Computed values

Calculations on Ge substituting for Ga in zinc-blende GaAs (F-43m) (1 in 16) with PBE yield a cell parameter a of 5.789 Å, a ⟨dNN⟩ (dopant site, 4-fold coordination) of 2.537 Å and a volume change per atom of 1.129 %. With PBE+D3(BJ), we obtain for MoSSe (Pm, no. 6) a cell parameter a of 5.561 Å, a cell parameter along the b axis of 3.212 Å and a lattice parameter c of 12.43 Å. Calculations on lithium iron arsenide (LiFeAs) (P4/nmm, no. 129) with PBEsol yield a cell parameter a of 3.733 Å and a lattice parameter c of 6.060 Å. In the lab, LiFeAs (P4/nmm) shows a = 3.775, c = 6.353 Å (anti-PbFCl type). With r²SCAN, we obtain for a Sn-for-As substitution (site 2 of 2) in Al₄As₃P (Pmm2, no. 25) (1 of 12 replaced) a cell parameter a of 3.995 Å, a cell parameter along the b axis of 8.019 Å, a lattice parameter c of 5.653 Å, a ⟨dNN⟩ (dopant site, 4-fold coordination) of 2.605 Å and a volume change per atom of 1.808 %. With PBEsol, we obtain for LiPt₆Zn (P4/mmm, no. 123) a cell parameter a of 3.854 Å and a lattice parameter c of 7.702 Å. With r²SCAN, we obtain for AlB₂P₃ (I4̄m2, no. 119) a cell parameter a of 3.383 Å, a lattice parameter c of 15.01 Å, a density of 2.735 g cm⁻³, an average nearest-neighbour interatomic distance of 2.063 Å and an average distance d_avg from P to the 2 nearest atoms of 2.018 Å. With PBEsol, we obtain for a Ga-for-Al substitution in Al₂CoIr (P4/mmm, no. 123) (12.5% Ga-doped) a cell parameter a of 2.926 Å, a lattice parameter c of 5.791 Å, a ⟨dNN⟩ (dopant site, 14-fold coordination) of 2.697 Å and a volume change per atom of 0.282 %. Calculations on an O-for-N substitution (next to 3 Sc and 3 Y) in N₇Sc₄Y₃ (C2/m, no. 12) (14.3% O-doped) with r²SCAN yield a cell parameter a of 14.43 Å, a cell parameter along the b axis of 3.294 Å, a lattice parameter c of 8.094 Å, a ⟨dNN⟩ (dopant site, 6-fold coordination) of 2.377 Å and a volume change per atom of -0.927 %.